According to transition-state theory on r2SCAN+rVV10, the reaction Si(nBu)(OH)3 → C4H11O3Si* + H* (by O-H scission; Si(nBu)(OH)3 = butyltrihydroxysilane) on OH-terminated amorphous HfO<sub>2</sub> (6.7 OH nm⁻²) (1.19 nm² cell, gas at 10 Pa) (remark: this method missed its lab check on sticking probabilities; one patch of a glass that a learned potential made; other bonds change too) has a log10(ν / s⁻¹) of the reaction out of the adsorbed state at 250 °C of 12.9 and a log10 of the rate constant from the adsorbed state in s⁻¹ at 250 °C of 11.3.

At the PBE0-D3(BJ)/SMD//B3LYP-D4 level, the aqueous oxidation of the Si-C bond of Si(OH)3-CH3 (a cluster model of a low-k organosilicate) by H2O2 with F⁻ (3 further explicit waters, etchant at 1 mol/L, its parts already together, multistep oxidation) (remark: this method missed its lab check) shows a free energy of activation ΔG<sub>act</sub> (25 °C, max. rise from reactants or any prior minimum) of 144.9 kJ mol⁻¹ and a log10 of the reaction rate per bond in 1/s from the Eyring equation at 25 °C with the preassociated etchant complex at 1 M of -12.6.

According to r2SCAN+rVV10, the reaction O-Zr(C5H5)(NMe2)2* + O3 → O-Zr(NMe2)2(C5H5O3)* (oxidant's insertion; following O-H* + ZrCp(NMe2)3 → O-Zr(C5H5)(NMe2)2* + HNMe2; the grafted Zr is bonded to one O of the surface) on α-cristobalite SiO2(101) with 4.9 single silanols per nm² (1.63 nm² cell) (remark: not checked against measurements; an electron probably moves on adsorption; one determinant describes ozone poorly; the surface has already gained unpaired spins) has an activation barrier from the adsorbed state of 0.71 eV.

According to r2SCAN with semicore states, an O atom (bonded to 1 In and 3 Zn at 1.99 to 2.22 Å) in a-InZnO (In:Zn = 1:3) (defect-free, quenched sample 3) (remark: such values missed their lab check; a learned potential made the glass) has a NQCC C_Q for ¹⁷O of -1.66 MHz.

At the r2SCAN on HSE06 geometries level, a nearest-neighbor Mg<sub>Zn</sub>–F<sub>i</sub> pair in IGZO (InGaZnO<sub>4</sub>) (P2/m, No. 10) (Ga and Zn ordered in rows, charge 0, spin 1/2, about C1 symmetry, nucleus: O with 1 Ga at 1.88 Å and 2 Zn at 1.97 to 2.02 Å, 2.27 Å from the atom with the most spin) (remark: a lower, rearranged state exists; in a test radical the isotropic part was over 25% off the all-electron value) shows an a<sub>iso</sub>(¹⁷O) of -84.0 MHz and a uniaxial hyperfine constant b of the oxygen-17 nucleus (A∥ = a + 2b) of -53.2 MHz.

At the BEEF-vdW on rescaled rev-vdW-DF2 geometries level, P substituting for one Al atom in the top layer of Al/Ni-terminated NiAl(110) (remark: the same calculation in rev-vdW-DF2 missed its lab check on pure metals) shows a formation energy of substitutional P at the Al site relative to PH<sub>3</sub>(g) − 3/2 H<sub>2</sub>(g) and Al(s) of 0.03 eV and an energy of the impurity at this site relative to the same kind of site 4.2 Å deep (negative means more stable here) of -1.04 eV.

At the transition-state theory on rev-vdW-DF2//r2SCAN+rVV10 level, HfCl4 adsorbed on a full inhibitor layer of pyridine (bound by pyridine → C5H4N* + H*; 3.8 per nm²), less one molecule per cell, on bare C54-TiSi2(001) (1.57 nm² cell) (remark: not checked against measurements; the slab has a lower form; with estimated vibrations) shows an activation energy of non-dissociative desorption at 250 °C (Arrhenius) of 0.72 eV, a log10 of the molecular desorption rate constant in s⁻¹ at 150 °C of 9.0, a log10 of the molecular desorption rate constant in s⁻¹ at 250 °C of 10.7 and a log10 of the molecular desorption rate constant in s⁻¹ at 350 °C of 11.8.

According to PBE0-D3(BJ)//ωB97X-D3(BJ), the dipolar dissociation (DD) channel e⁻ + MnI(CO)5 → I⁻ + [Mn(CO)5]⁺ + e⁻ (gas phase) (remark: not checked against measurements) has an E<sub>th</sub> (thermochemical, 0 K) of 6.86 eV.

At the optB88-vdW//rev-vdW-DF2 level, W((CH3)3CN)2(N(CH3)2)2 adsorbed on Si-terminated tetragonal WSi2(112) (remark: the same calculation in rev-vdW-DF2 missed its lab check on binding energies) shows an adsorption free energy in the harmonic approximation at 200 °C and 10 Pa of -0.93 eV, an adsorption free energy in the harmonic approximation at 300 °C and 10 Pa of -0.54 eV and an adsorption free energy in the harmonic approximation at 400 °C and 10 Pa of -0.15 eV.

At the r2SCAN+rVV10 level, the reaction Si-CH3 + HF → Si-F + CH4 of one molecule with one Si-CH3 bond in organosilicate glass (SiCOH) with one methyl group to each Si (modelled as Si22C22O33H66) (at one 1.85 Å bond picked for a low product, with the attacked Si bonded to 3 O and 1 C, and the leaving C to 3 H and 1 Si at angles of 110°, 110° and 113° to the bond) (remark: this method missed its lab check on reaction energies; the glass is a bond-switching model) shows a Δ<sub>r</sub>G at 25 °C and gas partial pressures of 1 bar each, with the by-product released as a gas of -1.70 eV, a Δ<sub>r</sub>G at 400 °C and gas partial pressures of 1 bar each, with the by-product released as a gas of -1.66 eV and a Δ<sub>r</sub>G at 900 °C and gas partial pressures of 1 bar each, with the by-product released as a gas of -1.59 eV.

According to scalar-relativistic LDA, the He + Y system (two neutral atoms in free space) (lowest electronic state found, relative to the separate atoms) (remark: not checked against measurements) has an interatomic potential at 1.3 Å of 6.515 eV, an interatomic potential at 1.4 Å of 4.221 eV, an interatomic potential at 1.5 Å of 2.703 eV, an interatomic potential at 1.6 Å of 1.718 eV, an interatomic potential at 1.8 Å of 0.706 eV and an interatomic potential at 2 Å of 0.334 eV.

At the DFT-PBEsol level, polar orthorhombic (Pca21) ZrO2 with Yb on 18.8% of the cation sites and compensating vacancies on 4.69% of the O sites (stress-free, one quasi-random Zr26Yb6O61 cell, single domain, axis 1 the long one and 3 along the polarization as counted from fluorite) (remark: not checked against measurements; the polar phase is strongly distorted) shows a C11 of 305 GPa, a C22 of 378 GPa, a C33 of 354 GPa, a C23 of 128 GPa, a C13 of 87 GPa and a C12 of 129 GPa.

At the DD-PBE0 on HSE06 geometries level, a nearest-neighbor C<sub>Si</sub>–Va<sub>Si</sub> pair in 4H-silicon carbide (4H polytype, charge -2, spin 1, on the hexagonal site of Si and the quasi-cubic site of Si, about C1 symmetry, nucleus: C with 3 Si at 1.80 to 1.81 Å, 3.39 Å from the atom with the most spin) shows an isotropic ¹³C hyperfine coupling constant of 34.9 MHz, an anisotropic ¹³C HFC A<sub>aniso</sub> (A∥ = A<sub>iso</sub> + 2A_aniso) of 15.0 MHz and a ∫(ρ↑ − ρ↓) dV over the atom's Voronoi cell of 0.336 electrons.

At the DFT (r2SCAN) level, an In atom (bonded to 4 O; to 5 O without the defect; 3.94 Å from the defect) at an O vacancy holding one H (charge -1; as H on metal; the missing O was bonded to 3 In; nearest metals In at 2.1 Å, In at 2.1 Å, In at 3.1 Å, In at 3.6 Å and Ga at 3.7 Å) in amorphous In-Ga-Zn oxide (In:Ga:Zn = 10:1:1) (remark: not checked against measurements; a learned potential made the glass; it may ionize in a larger cell; metals trap two of the electrons, and in HSE06 such forms are almost never as stable as charge +1; includes a lasting rearrangement of the glass; without the cell's charged background, about 0.2 eV higher per unit of positive charge; with the core hole its sign may differ) shows an In 1s XPS binding energy shift (initial-state approximation) referenced to the mean of all In sites in the defect-free film of 0.49 eV and an initial-state ΔBE(In 1s) vs. the same atom without the defect of 0.05 eV.

According to r2SCAN+rVV10, a Si atom (in BrSi; bonded to Br, and to 3 Ru of the surface) of reacted SiBr4 (split into BrSi (on Ru) and 3 × Br (on Ru)) on bare Ru(0001) (coverage 0.99 per nm²) (remark: other products may be lower) has a Si-Br bond distance of 2.22 Å, a minimum adsorbate–substrate bond length d(Si–Ru) of 2.34 Å, a d<sub>max</sub>(Si–Ru_surf) of 2.36 Å and a vertical position with respect to the top non-H surface atom prior to adsorption of 1.7 Å.

According to r2SCAN-D4/SMD//B3LYP-D4 with no outer waters, the aqueous equilibrium [Ru(H2O)6]³⁺ + H2P2O7²⁻ ⇌ [Ru(H2P2O7)(H2O)5]⁺ + H2O (ligand, in any protonation state: pyrophosphate) (remark: the same calculation in ωB97M-V/SMD missed its lab check; the method's mean absolute error on like measurements is 8.8 log units) has a log stability constant (log₁₀ K) at 25 °C of 22.0.

At the HSE06 ΔSCF on r2SCAN+rVV10 geometries level, a surface Zr atom (bonded to 6 O; 1.2 Å below the surface's top heavy atom; one of 4 alike) of hydroxylated monoclinic ZrO<sub>2</sub>(001) surface (7.5 bridging OH/nm²) (remark: its lab check passed, but had no case like this; less sure for a transition metal in a compound) shows a Zr 3d5/2 CLS relative to the substrate component of -0.05 eV.

At the DFT (r2SCAN) level, the 90° Shockley partial in silicon (Si) (Fd-3m, No. 227) (Burgers vector 1/6⟨112⟩, line along ⟨110⟩, glide plane (111), core structure: glide set, with the double-period reconstruction, dipole array with cores 19 Å apart) (remark: not checked against measurements) shows a d<sub>min</sub>(Si-Si) at the core of 2.31 Å and a max. Si-Si bond length (dislocation core) of 2.46 Å.

According to RPBE on r2SCAN+rVV10 geometries, a single Ca atom on free-standing graphene with a V4 pore formed by removing a C atom together with its three nearest neighbours, 6 rim atoms each capped by one H (remark: not checked against measurements; leaving the opening costs more) has a penetration barrier through the sheet from the landing site of 0.58 eV.

At the rev-vdW-DF2 on r2SCAN+rVV10 geometries level, the reaction Si-N + NH3 → Si-NH2 + H-N of one molecule with one Si-N bond in a-SiBCN containing 8 at.% H (Si<sub>28</sub>B<sub>24</sub>N<sub>54</sub>C<sub>8</sub>H<sub>10</sub> cell) (at one 1.74 Å bond picked as typical, with the attacked Si bonded to 4 N, and the leaving N to 1 B and 2 Si at angles of 116° and 121° to the bond) (remark: barely checked against measurements; the glass is a bond-switching model; other bonds change too; this glass's gap and easiest reactions may be those of defects; probably about 0.2 eV too low, to judge by coupled cluster on molecules; the attacked bond doesn't fully break) shows a barrier height ΔE‡ relative to the infinitely separated molecule and glass of 2.20 eV and an energy barrier relative to the most stable pre-reaction complex at the bond of 1.77 eV.

At the transition-state theory on r2SCAN+rVV10 level, bis(ethylcyclopentadienyl)ruthenium adsorbed on a full inhibitor layer of HCOOH (bound by HCOOH → CHO2* + ½ H2; 6.7 per nm²) on bare Cu(111) (1.48 nm² cell) (remark: not checked against measurements; with estimated vibrations) shows an activation energy of non-dissociative desorption at 250 °C (Arrhenius) of 0.87 eV, a log10 of the desorption prefactor of the molecularly adsorbed species in s⁻¹ at 250 °C of 18.2, a log10 of the molecular desorption rate constant in s⁻¹ at 150 °C of 7.8, a log10 of the molecular desorption rate constant in s⁻¹ at 250 °C of 9.8 and a log10 of the molecular desorption rate constant in s⁻¹ at 350 °C of 11.2.

According to HSE06+rVV10 on r2SCAN+rVV10 geometries, free-standing monolayer 1H-MoS2 with O in place of both S atoms of one column (in a periodic sheet of 81 atoms) has an absolute HOMO level on the vacuum scale of -6.43 eV and an ε<sub>LUMO</sub> relative to E<sub>vac</sub> of -4.36 eV.

According to PBE0-D3(BJ), the gas-phase reaction TiF → Ti + F (remark: a ground state's spin is unsure) has a bond dissociation enthalpy at 298 K of 589.2 kJ mol⁻¹ and a reaction entropy ΔS<sub>r</sub> (298 K, 1 bar) of 100 J/(mol K).

At the DFT (r2SCAN) level, a nearest-neighbor C<sub>O</sub>–C<sub>O</sub> pair in alpha-alumina (charge +2, atom: C with 1 C at 1.25 Å and 2 Al at 2.06 to 2.19 Å, part of the defect) shows a C Bader charge q (ground state) of -1.16 e.